{"formula": "wurtzite ZnO", "sg": "P63mc", "case": "missing oxygen atom (VO), charge +1, spin 1/2, about C3v symmetry, nucleus: Zn with 4 O at 1.96 to 1.97 Å, 3.25 Å from the atom with the most spin", "xc": "DD-PBE0 on HSE06 geometries", "remark": "this charge is never the stable one; the isotropic part lacks core polarization", "a_iso(⁶⁷Zn) [MHz]": -4.59, "axial hyperfine parameter b(⁶⁷Zn) (where A∥ = a + 2b) [MHz]": 0.10}